We ran binary-encounter-Bethe (BEB) theory on Hartree-Fock orbitals with an ωB97M-V threshold on gaseous Mo(dmae) (name: (2-dimethylaminoethoxo)molybdenum) (remark: not checked against measurements; Hartree-Fock's electronic state may differ from DFT's) and found that its electron-impact total ionization cross section (TICS) at 50 eV is 18.2 Å², its electron-impact total ionization cross section (TICS) at 70 eV is 19.2 Å², its electron-impact total ionization cross section (TICS) at 100 eV is 18.8 Å², its electron-impact total ionization cross section (TICS) at 200 eV is 15.1 Å², its electron-impact total ionization cross section (TICS) at 500 eV is 8.97 Å² and its electron-impact total ionization cross section (TICS) at 1000 eV is 5.47 Å².

When the gas-phase reaction Mo(CO)5 + Si(OH)(OSiH3)3 → MoH(OSi(OSiH3)3)(CO)5 (second reactant: a molecular model of a lone silanol; surface modeled: silica) is calculated with ωB97X-D3(BJ), the activation entropy at 298 K and 1 bar relative to the separated reactants on the singlet surface is -196.9 J/(mol K) and the zero-point energy of the singlet transition state relative to the separated reactants is -9.5 kJ/mol.

When TiI4 adsorbed on methylated a-SiO2 slab modeling SiOCH, bearing 2.8 Si-CH3 groups and 1.4 OH groups per nm² (1.45 nm² cell) is calculated with ωB97M-V//r2SCAN+rVV10 (remark: not checked against measurements; one patch of a glass that a learned potential made; the slab may have a lower form), the non-dissociative adsorption energy (negative if bound) is -0.69 eV.

We ran HSE06 ΔSCF on r2SCAN+rVV10 geometries on a C atom (bonded to O and Ru; one of 3 alike) of gaseous tricarbonyl(2,3-dimethylbutadiene)ruthenium (Ru(dmbd)(CO)3) (isolated molecule) (remark: its lab check passed, but lacked some of these elements) and found that its C 1s ionization potential (IP, relative to vacuum, aligned to one experimental line) is 293.43 eV and its C 1s core-level shift with respect to C bound to 4 H atoms in gaseous CH4 is 2.59 eV.